Calculated properties

PBEsol on rescaled r²SCAN geometries predicts that a freestanding 0.66-nm-thick (100)-oriented thin film of PTa (space group I41md, no. 109) (4-monolayer film, J ∥ [010], 300 K) (remark: not checked against measurements) has a ballistic-limit G/W (chemical potential shift Δμ = -0.2 eV) of 3.33 G₀/nm, a ballistic-limit G/W (chemical potential shift Δμ = -0.1 eV) of 3.25 G₀/nm, a ballistic-limit G/W (chemical potential shift Δμ = +0.1 eV) of 3.29 G₀/nm and a ballistic-limit G/W (chemical potential shift Δμ = +0.2 eV) of 3.95 G₀/nm. optB88-vdW//r²SCAN+rVV10 gives Si2H6 adsorbed on amorphous SiO2 with 4.1 OH per nm² (1.45 nm² cell) (remark: not checked against measurements; one patch of a glass that a learned potential made; the slab has a lower form) a molecular adsorption energy (negative if bound) of -0.71 eV. r²SCAN predicts that H bound to the Cu vacancy in Al2Cu (space group I4/mcm, no. 140) (H at a site neighboring 2 Al) has an energy quantum of the softest of the three localised hydrogen vibrations with the host held fixed of 61 meV, an intermediate ħω of the three localized H modes in a rigid host lattice of 83 meV and a ħω_max of the three H modes (fixed host) of 235 meV. transition-state theory on r²SCAN+rVV10 predicts that the reaction CoCp2 → C10H9Co* + H* (by C-H scission; CoCp2 = bis(cyclopentadienyl)cobalt) at a full inhibitor layer of butanethiol (bound by BuSH → C4H9S* + ½ H2; 6.1 per nm²) on bare Cu(111) (1.48 nm² cell, gas at 10 Pa) (remark: not checked against measurements; a structure isn't fully relaxed; a surface atom is drawn up, over an unknown barrier; from a constrained structure, not a true saddle; includes a rearrangement of the surface; the final products' energy is unknown; the inhibitors move aside, over an unknown barrier; with estimated vibrations) has a log10 of net reaction events per site per second at 150 °C, disregarding competing reactions of -49.8, a log10 of net reaction events per site per second at 250 °C, disregarding competing reactions of -40.5 and a log10 of net reaction events per site per second at 350 °C, disregarding competing reactions of -34.2. r²SCAN+rVV10 predicts that SiMe3(NEt2) adsorbed on 4H-SiC(0001), with one OH on each top Si atom (non-dissociative adsorption, θ = 1.02 nm⁻²) (remark: not checked against measurements; an idealized termination) has an adsorption energy (negative if bound) of -0.61 eV. PBE0-D3(BJ)/SMD//B3LYP-D4 predicts that the aqueous cleavage of the Si-O bond of Si(OH)3-OSiH3 (a cluster model of SiO2) by water (helped by H3PO4) (3 further explicit waters, etchant at 1 mol/L, associative path) (remark: this method missed its lab check) has a Gibbs free energy of the reactant complex relative to the separated reactants at 25 °C of 6.2 kJ/mol, a Gibbs free energy of the first transition state (Si-O bond formation) relative to the separated reactants at 25 °C of 63.1 kJ/mol, a ΔG of the first intermediate (adduct) vs. separated reactants at 25 °C of 61.7 kJ/mol, a G(TS2) − G(separated reactants) for H transfer at 25 °C of 68.8 kJ/mol, a relative Gibbs energy of the adduct INT2 (25 °C, separated reactants as zero) of 67.9 kJ/mol and a Gibbs free energy of the third intermediate (adduct) relative to the separated reactants at 25 °C of 79.4 kJ/mol. PBEsol with a finer k-mesh on r²SCAN+rVV10 geometries gives a shorted TaN/HfO2/TaN ferroelectric capacitor (Pca21 film, all layers (001)-oriented) (thickness: 8 cation planes, electrodes: TaN (B1) strained to the film, model: abrupt single-domain, P reference: cubic fluorite) (remark: the same calculation in r2SCAN+rVV10 missed its lab check; the electrode is strained by up to 6.4%; an electrode reconstructed; includes any change in the interface's bonding) a change in electron barrier height on polarisation reversal (pointing away from the electrode minus towards it) of 0.68 eV. ωB97M-V/SMD//B3LYP-D4 predicts that the second intermediate in the aqueous cleavage of the Zr-O bond of Zr(OH)3-OZr(OH)3 (a cluster model of ZrO2) by two HF (3 further explicit waters, etchant at 1 mol/L, its parts already together, a path on which the metal first binds the new group; at this point: with the bond whole and a new group other than water on the metal) has a Zr-O Wiberg bond order (bond to the leaving group) of 0.46, an IAO atomic charge at the Zr centre of 1.83 e and an IAO charge q(O) of the leaving atom of -0.82 e. rev-vdW-DF2 gives Rh(cyclo[CCHCHCHCH])* dissociation on Al/Rh-terminated RhAl(110) (yielding Rh* + cyclo[CCHCHCHCH]*) (remark: this method missed its lab check; the saddle has no imaginary mode on a rigid slab) an activation energy from the adsorbed reactant of 0.68 eV. ωB97X-D3(BJ) predicts that gaseous NbH⁻ (quartet, anion of: niobium monohydride) (remark: a ground state's spin is unsure) has a Nb-H internuclear distance of 1.835 Å. ωB97M-V//ωB97X-D3(BJ) predicts that the electron-induced dipolar dissociation of gaseous MoH(CO)5 into H⁻ and Mo(CO)5⁺ (remark: not checked against measurements; far from the other functionals) has a thermochemical threshold E_th(0 K) of 8.82 eV. PBE0-D3(BJ)//ωB97X-D3(BJ) predicts that gaseous VI3 (name: vanadium triiodide) (remark: not checked against measurements) has a VIE of 8.45 eV, an IP_ad of 8.44 eV and an EA (adiabatic) of 3.35 eV. r²SCAN-D4//ωB97X-D3(BJ) gives the reactant complex of the gas-phase abstraction MoH2Cp2 + CH3 → MoHCp2 + CH4 (doublet) (remark: not checked against measurements) a relative enthalpy at 298 K (vs. separated reactants) of -4.0 kJ/mol. rev-vdW-DF2 predicts that (CH3)3CN adsorbed on Mo(110) already carrying 9.1 O adatoms per square nanometre (A = 1.75 nm²) (remark: this method missed its lab check on clean surfaces) has a formation energy relative to CH4(g), NH3(g) and H2(g) of 1.05 eV. r²SCAN+rVV10 gives wurtzite-structure GaN with an overall cation-site Sc fraction of 33.3% and the dopants placed only in every other basal plane (fully relaxed Ga32Sc16N48 supercell) (remark: not checked against measurements) a static dielectric constant perpendicular to c at fixed strain of 10.94 and a static dielectric constant parallel to c at constant strain, ε_∥^S of 12.21. ωB97M-V/SMD//B3LYP-D4 with no outer waters predicts that aqueous-phase [Fe(C6H5O)(H2O)5]2+ (octahedral, sextet, ligand bound by 1 phenolic O; ligand, in any protonation state: phenolate) (remark: a ligand is largely a radical, so the oxidation state is only formal) has a HOMO energy level (E_HOMO) of -8.451 eV, a LUMO energy (may be a diffuse state) of -2.442 eV, a continuum solvation energy of -820.0 kJ/mol and a dipole moment relative to the centre of mass of 17.88 D. r²SCAN gives a Ga atom (bonded to 4 O; 3.53 Å from the defect) at an O vacancy holding one H (charge +1; as H on metal; the missing O was bonded to 2 In and 2 Zn; nearest metals In at 2.2 Å, Zn at 2.3 Å, Zn at 3.2 Å, In at 3.3 Å and Ga at 3.5 Å) in amorphous InGaZnO4 of low density (5.24 g/cm³) (remark: such values missed their lab check; a learned potential made the glass; includes a lasting rearrangement of the glass) a ⁷¹Ga quadrupole coupling C_Q (eQV_zz/h) of 16.9 MHz and a quadrupole asymmetry parameter η of 0.63. HSE06 on r²SCAN geometries predicts that an O atom (bonded to 2 In and 2 Ga; 2.96 Å from the defect) at interstitial H (charge -1; as a hydroxyl; nearest metals Ga at 2.5 Å, In at 2.7 Å, In at 3.0 Å, In at 3.0 Å and In at 3.3 Å) in amorphous mixed oxide of indium, gallium and zinc in the atomic proportions 3:1:1 (remark: such values missed their lab check; a learned potential made the glass; it may ionize in a larger cell; metals trap two of the electrons, and in HSE06 such forms are almost never as stable as charge +1; includes a lasting rearrangement of the glass) has an electric quadrupole coupling constant C_Q of the O-17 nucleus of 3.47 MHz. PBEsol (partly with r²SCAN force constants) + T-matrix and Boltzmann transport gives Ga-site Sn (SnGa) in monoclinic Ga2O3 (direction-averaged, octahedral Ga position, defect charge +1, carrier scattering of phonons omitted) (remark: the same calculation in r2SCAN missed its lab check on dopants that give free carriers; the defect's scattering is probably a little low) a threshold defect concentration (10% decrease in lattice thermal conductivity κ_lat, 300 K) of 1.8e+20 cm⁻³. r²SCAN+rVV10 gives layered hexagonal (held flat) AlN with In on 8.33% of the cation sites (clamped to the wurtzite phase's (0001) plane at -2% biaxial strain, one quasi-random Al44In4N48 cell) an effective coordination number around Al of 3.2, an average bond length of Al of 1.770 Å, an effective coordination number around In of 3.4, an average bond length of In of 1.992 Å, an effective coordination number around N of 3.1 and an average bond length of N of 1.776 Å. r²SCAN predicts that a Ga atom (with a share of the trapped electrons; neighbours O at 1.87, 1.92 and 1.92 Å; nearest metal Zn at 2.56 Å; 1.68 Å from the defect) at an O vacancy (charge 0; the missing O was bonded to 1 In, 1 Ga and 2 Zn; nearest metals Ga at 1.7 Å, Zn at 1.7 Å, Zn at 1.9 Å, In at 2.8 Å and Ga at 3.5 Å) in amorphous mixed oxide of indium, gallium and zinc in the atomic proportions 1:3:6 (remark: a learned potential made the glass) has an increase in s-electron count within the atomic sphere relative to the same atom without the defect of 0.08. rev-vdW-DF2 predicts that a NbSi2(10-10) slab (space group P6422, no. 181) (outer planes as cut: Nb/Si2/Si/Nb2 at depths of 0.0/0.7/1.3/2.1 Å) (remark: not checked against measurements) has a work function Φ of 3.9 eV. When NbSi2 (P6222) is measured, the work function is 4.34 eV. B2GP-PLYP-D3(BJ)//ωB97X-D3(BJ) predicts that gas-phase CO⁺ formation via e⁻ + CoF(CO) → CoF + CO⁺ + 2e⁻ (remark: not checked against measurements; a ground state's spin is unsure) has a thermochemical threshold E_th(0 K) of 16.56 eV. r²SCAN + transition-state theory with r²SCAN vibrations predicts that the yttrium vacancy on the yttrium-terminated (010) face of YSi in the CrB structure (unreconstructed, termination with the lowest surface energy) (remark: this method missed its lab check on pure metals' adatoms; uses lower magnetic states in which it wasn't relaxed; this ideal face wouldn't be stable in equilibrium) has a log₁₀(D_⊥ / cm² s⁻¹) of the defect at 300 °C, perpendicular to [001] of -25.3, a base-10 logarithm of the surface mass-transport coefficient δD in cm³ s⁻¹ across [001] at 100 °C, stoichiometric material of -53.8, a base-10 logarithm of the surface mass-transport coefficient δD in cm³ s⁻¹ across [001] at 300 °C, stoichiometric material of -38.2 and a base-10 logarithm of the surface mass-transport coefficient δD in cm³ s⁻¹ across [001] at 400 °C, stoichiometric material of -33.9. DD-PBE0 on HSE06 geometries predicts that the Zn–Zn complex (ZnSi–ZnSi) in diamond cubic Si (charge 0, spin 1, about D3d symmetry, nucleus: Si with 4 Si at 2.36 Å, 3.83 Å from the atom with the most spin, mean of 6 alike) (remark: the ground state is unsure; probably depends on the cell's size; the isotropic part lacks core polarization) has an isotropic part of the ²⁹Si hyperfine tensor of -1.70 MHz and a silicon-29 dipolar hyperfine coupling constant (A∥ − A_iso)/2 of -1.09 MHz. r²SCAN on HSE06 geometries gives a vacancy of O in rutile TiO2 (space group P42/mnm) (charge +1, spin 1/2, about Cs symmetry, nucleus: Ti with 6 O at 1.99 to 2.05 Å, with the most spin) (remark: the defect's images may have set the spin's place; its structure isn't quite that of the measured centre) a Voronoi atomic spin population ρ of 0.500 electrons. ωB97X-D3(BJ) predicts that the reactant complex of the gas-phase oxidative addition Ru(tmm)(CO)2 + NH3 → RuH(NH2)(tmm)(CO)2 (singlet; tmm: trimethylenemethane) has an entropy minus the summed entropies of the isolated reactants, all at 1 bar and 298 K of -146.4 J/(mol K) and an overall charge on the first reactant's atoms by Hirshfeld (stockholder) partitioning of -0.23 e. HSE06 (partly with r²SCAN force constants) + T-matrix and Boltzmann transport predicts that Si-site Li (LiSi) in beta-N4Si3 (space group P63/m, no. 176) (q = -3, defect density 1×10²⁰ cm⁻³, without phonon-carrier scattering, orientational average) (remark: the same calculation in r2SCAN missed its lab check on dopants that give free carriers; the defect's scattering is probably a little low; this method makes the pure crystal's conductivity far too high) has a thermal resistivity increment ΔW (300 K) of 4.6 m K/kW. r²SCAN predicts that Ni diffusion via vacancies in Al3Ti (space group I4/mmm, no. 139) (substitutional on the Al site, paired with V_Al) (remark: this method missed its lab check) has a diffusion activation energy at constant vacancy concentration of 1.13 eV. PBEsol on r²SCAN geometries predicts that one impact of a neutral 56 eV Ar atom on C(0001) (graphite) (incident along the normal, aimed at a point 0.1 Å from the middle of the widest gap between the top atoms, on a line that passes 1.32 Å from C at the top and 1.36 Å from C at the top, slab at 0 K, at the moment of the greatest force on the projectile) (remark: not checked against measurements; one trajectory, not a mean) has a system potential energy measured from that of the unperturbed target and the free projectile of 21.45 eV. r²SCAN+rVV10 predicts that the reaction Mo(CO)5* + H2 → Mo(CO)4(H2)* + CO on AlN(0001), with NH2 on three in four of the top Al atoms and NH3 on the rest, carrying the product of Mo(CO)6 → Mo(CO)5* + CO (supercell area of 1.00 nm²) (remark: not checked against measurements; the polar slab has an unscreened field) has a reaction energy before product desorption, relative to the separated reactants of 0.97 eV, a reaction energy including product desorption, relative to the separated reactants of 1.14 eV and a gaseous product desorption energy of 0.17 eV. r²SCAN+rVV10//rev-vdW-DF2 gives the elementary step CHOH* → COH* + H* on the Si-terminated (011) surface of PtSi (axes b < a < c) (remark: the same calculation in rev-vdW-DF2 missed its lab check) an activation energy from the adsorbed reactant of 1.58 eV.